DFT results

Task: estimate the DFT-r2SCAN result for Al incorporated on the Ga sublattice (AlGa) (4-fold site) in Ga₄FeSr (Pmma) (1-in-16 replacement).
Answer: DOS within ~0.4 eV of E_F 0.408 states/eV per atom, degree of spin polarisation around E_F -36.36 % and highest spin magnetic moment among all atomic sites 1.913 μ_B

Task: estimate the DFT-r2SCAN result for neutral antisite In on the Sc sublattice (InSc) (next to 2 In and 10 Sc) in InSc₇ (Fm3̄m) (32 atoms per supercell).
Answer: mean outward relaxation of the nearest neighbours around the defect -0.020 angstrom and greatest distance moved by any host atom 0.081 angstrom

Q: What does DFT-PBEsol give for neutral antisite S on the Se sublattice (S_Se) in V₅Se₂S₂ (C2/m) (27 atoms per supercell)?
A: The DOS within ~0.4 eV of E_F is 0.671 states/eV per atom.

Q: What does MS-B86bl give for the (001) surface of Ca3CrN3 (Cmcm) (12.5 Å film) (remark: doubtful)?
A: The net spin moment is 0.14 μB per atom.

Q: What does TM give for WRh3 (P63/mmc)?
A: The DOS within ~0.2 eV of E_F is 0.751 states/eV per atom.

Task: estimate the SevenNet-l3i5 (machine-learned potential) result for the AlNiLaMg (1 1 0) surface (Cmc2₁) (4.0 Å slab).
Answer: surface formation energy 0.89 J/m2

Q: What does DFT-r2SCAN give for a neutral native Hf interstitial (Hfᵢ) in hcp Hf (36 atoms per supercell)?
A: The greatest distance moved by any host atom is 0.422 angstrom.

Task: estimate the MACE-MPA-0 (machine-learned potential) result for CrKS₂ (P3̄m1).
Answer: E_f -0.92 eV/atom

Q: What does DFT-r2SCAN give for Bi₂Mn₂Ba (I4/mmm) (remark: not the ground state; doubtful: it relaxed to a cell whose proportions differ from the given one's by over 8%)?
A: The volume is 30.6 Å3/atom.

Task: estimate the DD-r2SCANH result for Te incorporated on the S sublattice (TeS) (site 3 of 3) in ZnCd₅S₅Se (R3) (1-in-10 replacement).
Answer: theoretical widest gap in the density of states around E_F 2.121 eV and theoretical energy gap between occupied and unoccupied states 2.121 eV

Q: What does PET-OMat-S (machine-learned potential) give for Ca incorporated on the La sublattice (CaLa) (15-fold site) in SnZn₅La₂ (P2₁/m) (1-in-8 replacement)?
A: The substitutional energy is 0.66 eV.

Task: estimate the DFT-PBEsol result for Ba incorporated on the Sr sublattice (BaSr) (site 3 of 3) in SrSiO₃ (P1̄) (1-in-6 replacement).
Answer: substitutional energy 0.01 eV

Q: What does HISS give for the Cu₃Co (0 1 0) surface (C2/m) (4.9 Å slab)?
A: The DOS within ~0.2 eV of E_F is 0.330 states/eV per atom and the highest spin magnetic moment among all atomic sites is 1.975 μ_B.

Task: estimate the DFT-PBEsol result for Ni₅Pt₆P (Immm).
Answer: DOS within ~0.4 eV of E_F 1.311 states/eV per atom, degree of spin polarisation around E_F -37.97 % and highest spin magnetic moment among all atomic sites 0.676 μ_B

Task: estimate the DFT-HSE06 result for Lu incorporated on the Y sublattice (LuY) (next to 4 P) in Y₄AsP₂ (P2₁/m) (1-in-16 replacement).
Answer: substitutional energy 0.32 eV

Task: estimate the DFT-r2SCAN result for Ag₄Pt₅Ti₃ (Cm) (remark: doubtful: it includes the strain energy of another functional's geometry).
Answer: mixing enthalpy with respect to Cmmm Pt₂Ag and Cmmm Ti₂Ag -402.1 meV/atom

Task: estimate the DFT-r2SCAN result for a neutral O-site vacancy (VO) in BaH₄O₂Br₂ (C2/c) (supercell size: 36 atoms, reference: pure elements).
Answer: formation enthalpy 3.49 eV

Task: estimate the HSE12s result for the (010) surface of Sc3CoCu2 (Cmmm) (6.7 Å film).
Answer: DOS within ~0.2 eV of E_F 0.430 states/eV per atom

Task: estimate the GLLB-SC result for PtSrH₄ (Immm).
Answer: theoretical minimum direct energy gap 4.063 eV

Q: What does DFT-r2SCAN give for the AlAuNiZr (101̄0) surface (P3̄m1) (11.0 Å slab)?
A: The E_vac − E_F is 3.81 eV.

Task: estimate the vdW-DF3-opt2 result for the (100) surface of RbLiBr2 (Immm) (8.5 Å film) (remark: doubtful: it includes the strain energy of another functional's geometry).
Answer: surface formation energy 0.30 J/m2

Q: What does DFT-r2SCAN give for the MnZrGe₂ (1 0 1) surface (P4/nmm) (10.4 Å slab) (remark: doubtful)?
A: The net spin moment is 0.89 μB per atom.

Q: What does DFT-r2SCAN give for Ca2CdSb2 (Pnma)?
A: The E_f is -0.96 eV/atom.

Q: What does DFT-r2SCAN give for neutral antisite Cu on the In sublattice (CuIn) (next to 6 Co) in In₂CuCo (P6/mmm) (supercell size: 36 atoms, reference: pure elements)?
A: The formation enthalpy is 1.45 eV.

Q: What does vdW-DF-C09 give for PtPd3Ag2 (P21/m)?
A: The DOS within ~0.4 eV of E_F is 1.004 states/eV per atom.

Task: estimate the DFT-HSE06 result for a (100) film of TaMg₂N₃ (~10 Å slab cut parallel to {11-20} of the hexagonal parent structure, with Zn occupying the outermost Mg sites).
Answer: electron affinity (EA) 2.97 eV

Task: estimate the r2SCAN+SOC result for the (100) surface of HfZrNb2Si2 (I4mm) (5.7 Å film).
Answer: DOS within ~0.2 eV of E_F 0.954 states/eV per atom

Task: estimate the r2SCAN+D3(BJ) result for MgAsSe₃ (R3̄) (remark: doubtful).
Answer: reciprocal of the direction-averaged inverse hole effective mass 0.894 m_e

Q: What does DFT-PBEsol give for a neutral Y-site vacancy (VY) in Ni₂Fe₃Y (P6/mmm) (supercell size: 36 atoms, reference: pure elements)?
A: The formation enthalpy is 4.73 eV.

Q: What does PBEsol+DMFT give for Ni₂Pd₂Fe₃ (P1̄)?
A: The largest lasting magnetic moment of any d shell in the paramagnetic regime is 2.462 μ_B and the instantaneous d-shell moment (maximum over sites) is 2.722 μ_B.

Task: estimate the DFT (LDA) result for the Zn₂IrSr (112̄0) surface (R3̄m) (10.7 Å slab).
Answer: E_vac − E_F 3.82 eV

Task: estimate the DFT-r2SCAN result for Zn incorporated on the In sublattice (ZnIn) in ordered PdIn₀.₇₅Al₀.₂₅ (R3) (1-in-12 replacement) (remark: doubtful).
Answer: substitutional energy 0.36 eV